DFT results

According to LDA, a thin film exposing the (110) face of thallium iodide (TlI) (approx. thickness 15 Å, In instead of the outermost Tl) has a calculated smallest direct gap of 1.280 eV.